DFT results

| crystal | symmetry | system | theory | result |
|---|---|---|---|---|
| Al2 Co1 Cu1 | Fm-3m | neutral Al antisite on the Cu site (Al(Cu)), 32-atom cell | LDA | density of states within about 0.4 eV of the Fermi energy 0.483 states/eV per atom |
| Ga3 Pt1 Zr2 | P63/mmc | neutral Ga antisite on the Pt site (Ga(Pt)), 36-atom cell | HSE | density of states within about 0.4 eV of the Fermi energy 0.544 states/eV per atom |
| Pd13 Te3 | Fd-3m | Ni replacing Pd (Ni(Pd)) (next to 1 Te), 1 in 26 | HSE | density of states within about 0.4 eV of the Fermi energy 0.430 states/eV per atom |
| C1 Hf3 N6 Zr4 | P1 | neutral Zr vacancy (V(Zr)) (site 2 of 4), 28-atom cell | TASK | density of states within about 0.4 eV of the Fermi energy 0.233 states/eV per atom |
| Ag1 Pd2 Y5 | Fmmm | neutral Y vacancy (V(Y)) (3-fold site), 32-atom cell | r²SCAN | density of states within about 0.4 eV of the Fermi energy 1.019 states/eV per atom |
| Ag3 Sb1 Te4 | Pmn21 | Hf replacing Sb (Hf(Sb)), 1 in 4 | GGA-PBEsol | density of states within about 0.4 eV of the Fermi energy 0.392 states/eV per atom |
| Mo2 N4 Ta1 W1 | P-3m1 | Mn replacing Mo (Mn(Mo)), 1 in 8 | HSE | density of states within about 0.4 eV of the Fermi energy 0.271 states/eV per atom; spin polarisation of the electronic states near the Fermi level 5.46 %; total spin magnetic moment of the cell 4.158 μ_B; largest local spin magnetic moment μ_spin 3.997 μ_B |
| Pt3Au | R-3m | neutral B interstitial, 36-atom cell | EV93 | density of states within about 0.4 eV of the Fermi energy 1.059 states/eV per atom |